First-principles data

Q: What does HSE06 hybrid DFT give for a vacancy of O next to interstitial H in beta-Ga2O3 (C2/m) (on the O site with 3 Ga neighbours at a mean 1.91 Å, net spin 0 μB at charge +3 and 1 μB at charge +2, in a metastable form at charge +3) (remark: it has rearranged away from the named sites; one charge is never the lowest (negative U); the pair isn't bound at some charges; such values missed their lab check)?
A: The Franck–Condon shift d_FC in charge state +3, from the geometry of charge state +2 is 1.83 eV.

Task: estimate the HSE06 hybrid DFT result for interstitial H next to interstitial N in monoclinic HfO2 (P21/c) (net spin 0 μB at charge 0 and 1 μB at charge -1) (remark: one charge is never the lowest (negative U); from an extrapolated curve; such values missed their lab check).
Answer: Franck–Condon shift d_FC in charge state -1, from the geometry of charge state 0 3.46 eV and S (q = -1, from the q = 0 geometry) 86

Task: estimate the HSE06 hybrid DFT result for Cu_Si in quartz (SiO2) (P3221, no. 154) (net spin 2 μB at charge -1 and 1 μB at charge -2) (remark: such values missed their lab check).
Answer: Franck–Condon shift d_FC in charge state -1, from the geometry of charge state -2 1.04 eV, S (q = -1, from the q = -2 geometry) 24, effective harmonic phonon energy of the q = -1 potential energy curve in the -1/-2 configuration coordinate diagram 32 meV, Franck–Condon shift d_FC in charge state -2, from the geometry of charge state -1 1.06 eV, S (q = -2, from the q = -1 geometry) 26 and effective harmonic phonon energy of the q = -2 potential energy curve in the -1/-2 configuration coordinate diagram 32 meV

Task: estimate the HSE06 hybrid DFT result for N_O in ZnO (net spin 1 μB at charge 0 and 0 μB at charge -1) (remark: this level is far from its measurements; such values missed their lab check).
Answer: Franck–Condon shift d_FC in charge state 0, from the geometry of charge state -1 0.67 eV, S (q = 0, from the q = -1 geometry) 21, effective harmonic phonon energy of the q = 0 potential energy curve in the 0/-1 configuration coordinate diagram 26 meV, Franck–Condon shift d_FC in charge state -1, from the geometry of charge state 0 0.74 eV, S (q = -1, from the q = 0 geometry) 22 and effective harmonic phonon energy of the q = -1 potential energy curve in the 0/-1 configuration coordinate diagram 28 meV

Task: estimate the DD-r2SCAN result for W_Si in 4H-SiC (on the quasi-cubic site of Si, net spin 1 μB at charge +1 and 2 μB at charge 0) (remark: such values missed their lab check).
Answer: Franck–Condon shift d_FC in charge state +1, from the geometry of charge state 0 0.34 eV, S (q = +1, from the q = 0 geometry) 4.6, effective harmonic phonon energy of the q = +1 potential energy curve in the +1/0 configuration coordinate diagram 65 meV, Franck–Condon shift d_FC in charge state 0, from the geometry of charge state +1 0.33 eV, S (q = 0, from the q = +1 geometry) 4.5 and effective harmonic phonon energy of the q = 0 potential energy curve in the +1/0 configuration coordinate diagram 64 meV

Task: estimate the HISS result for Ni_Si in Si (net spin 1 μB at charge -1 and 2 μB at charge -2) (remark: the spin is unsure; such values missed their lab check).
Answer: Franck–Condon shift d_FC in charge state -1, from the geometry of charge state -2 0.12 eV, S (q = -1, from the q = -2 geometry) 5.5, effective harmonic phonon energy of the q = -1 potential energy curve in the -1/-2 configuration coordinate diagram 22 meV, Franck–Condon shift d_FC in charge state -2, from the geometry of charge state -1 0.15 eV, S (q = -2, from the q = -1 geometry) 7.5 and effective harmonic phonon energy of the q = -2 potential energy curve in the -1/-2 configuration coordinate diagram 19 meV

Q: What does HSE06 hybrid DFT give for the (In_Ga–V_N) defect complex in GaN (net spin 1 μB at charge +2 and 0 μB at charge +1) (remark: such values missed their lab check)?
A: The Franck–Condon shift d_FC in charge state +2, from the geometry of charge state +1 is 0.66 eV, the S (q = +2, from the q = +1 geometry) is 28, the effective harmonic phonon energy of the q = +2 potential energy curve in the +2/+1 configuration coordinate diagram is 20 meV, the Franck–Condon shift d_FC in charge state +1, from the geometry of charge state +2 is 0.81 eV, the S (q = +1, from the q = +2 geometry) is 30 and the effective harmonic phonon energy of the q = +1 potential energy curve in the +2/+1 configuration coordinate diagram is 24 meV.

Task: estimate the HSE06 hybrid DFT result for Hg_C in diamond (C) (net spin 3 μB at charge +1 and 2 μB at charge 0) (remark: the spin is unsure; such values missed their lab check).
Answer: Franck–Condon shift d_FC in charge state +1, from the geometry of charge state 0 0.14 eV, S (q = +1, from the q = 0 geometry) 3.8, effective harmonic phonon energy of the q = +1 potential energy curve in the +1/0 configuration coordinate diagram 38 meV, Franck–Condon shift d_FC in charge state 0, from the geometry of charge state +1 0.14 eV, S (q = 0, from the q = +1 geometry) 3.7 and effective harmonic phonon energy of the q = 0 potential energy curve in the +1/0 configuration coordinate diagram 39 meV

Task: estimate the HISS result for W on Ga's site in zinc-blende GaP (F-43m) (net spin 1 μB at charge 0 and 0 μB at charge -1) (remark: such values missed their lab check).
Answer: Franck–Condon shift d_FC in charge state 0, from the geometry of charge state -1 0.09 eV, S (q = 0, from the q = -1 geometry) 3.1, effective harmonic phonon energy of the q = 0 potential energy curve in the 0/-1 configuration coordinate diagram 25 meV, Franck–Condon shift d_FC in charge state -1, from the geometry of charge state 0 0.09 eV, S (q = -1, from the q = 0 geometry) 3.1 and effective harmonic phonon energy of the q = -1 potential energy curve in the 0/-1 configuration coordinate diagram 25 meV

Q: What does HISS give for Os on Si's site in beta-Si3N4 (P63/m) (net spin 1 μB at charge -1 and 0 μB at charge -2, in a metastable form at charge -2) (remark: one charge is never the lowest (negative U); a lower electronic state was found; such values missed their lab check)?
A: The Franck–Condon shift d_FC in charge state -1, from the geometry of charge state -2 is 0.81 eV, the S (q = -1, from the q = -2 geometry) is 21, the effective harmonic phonon energy of the q = -1 potential energy curve in the -1/-2 configuration coordinate diagram is 32 meV, the Franck–Condon shift d_FC in charge state -2, from the geometry of charge state -1 is 0.77 eV, the S (q = -2, from the q = -1 geometry) is 20 and the effective harmonic phonon energy of the q = -2 potential energy curve in the -1/-2 configuration coordinate diagram is 31 meV.

Task: estimate the DD-r2SCAN result for N_Si in zinc-blende Si0.5Ge0.5 (F-43m, no. 216) (an ordered alloy, net spin 0 μB at charge +1 and 1 μB at charge 0) (remark: such values missed their lab check).
Answer: Franck–Condon shift d_FC in charge state +1, from the geometry of charge state 0 0.04 eV, S (q = +1, from the q = 0 geometry) 1.5, effective harmonic phonon energy of the q = +1 potential energy curve in the +1/0 configuration coordinate diagram 27 meV, Franck–Condon shift d_FC in charge state 0, from the geometry of charge state +1 0.04 eV, S (q = 0, from the q = +1 geometry) 1.5 and effective harmonic phonon energy of the q = 0 potential energy curve in the +1/0 configuration coordinate diagram 27 meV

Task: estimate the r2SCAN meta-GGA result for P_O in sapphire (Al2O3) (net spin 0 μB at charge +3 and 1 μB at charge +2, in a metastable form at charge +2) (remark: it has rearranged away from the named sites; one charge is never the lowest (negative U); such values missed their lab check).
Answer: Franck–Condon shift d_FC in charge state +3, from the geometry of charge state +2 1.49 eV, S (q = +3, from the q = +2 geometry) 33, effective harmonic phonon energy of the q = +3 potential energy curve in the +3/+2 configuration coordinate diagram 38 meV, Franck–Condon shift d_FC in charge state +2, from the geometry of charge state +3 1.95 eV, S (q = +2, from the q = +3 geometry) 35 and effective harmonic phonon energy of the q = +2 potential energy curve in the +3/+2 configuration coordinate diagram 50 meV

Task: estimate the DD-r2SCAN result for V_Zn in monoclinic InGaZnO4 (P2/m, no. 10) (with its cations ordered, net spin 1 μB at charge +1 and 0 μB at charge 0) (remark: one charge is never the lowest (negative U); such values missed their lab check).
Answer: Franck–Condon shift d_FC in charge state +1, from the geometry of charge state 0 1.43 eV, S (q = +1, from the q = 0 geometry) 41, effective harmonic phonon energy of the q = +1 potential energy curve in the +1/0 configuration coordinate diagram 32 meV, Franck–Condon shift d_FC in charge state 0, from the geometry of charge state +1 1.66 eV, S (q = 0, from the q = +1 geometry) 45 and effective harmonic phonon energy of the q = 0 potential energy curve in the +1/0 configuration coordinate diagram 34 meV

Q: What does r2SCAN meta-GGA give for V_O in A-type La2O3 (on the O site with 6 La neighbours at a mean 2.73 Å, net spin 0 μB at charge +2 and 1 μB at charge +1, in a metastable form at charge +2) (remark: such values missed their lab check)?
A: The Franck–Condon shift d_FC in charge state +2, from the geometry of charge state +1 is 0.80 eV, the S (q = +2, from the q = +1 geometry) is 35, the effective harmonic phonon energy of the q = +2 potential energy curve in the +2/+1 configuration coordinate diagram is 16 meV, the Franck–Condon shift d_FC in charge state +1, from the geometry of charge state +2 is 0.94 eV, the S (q = +1, from the q = +2 geometry) is 37 and the effective harmonic phonon energy of the q = +1 potential energy curve in the +2/+1 configuration coordinate diagram is 20 meV.

Task: estimate the DD-r2SCAN result for Ir_In in InP (net spin 2 μB at charge 0 and 3 μB at charge -1) (remark: the spin is unsure; such values missed their lab check).
Answer: Franck–Condon shift d_FC in charge state 0, from the geometry of charge state -1 0.16 eV, S (q = 0, from the q = -1 geometry) 10, effective harmonic phonon energy of the q = 0 potential energy curve in the 0/-1 configuration coordinate diagram 14 meV, Franck–Condon shift d_FC in charge state -1, from the geometry of charge state 0 0.17 eV, S (q = -1, from the q = 0 geometry) 10 and effective harmonic phonon energy of the q = -1 potential energy curve in the 0/-1 configuration coordinate diagram 15 meV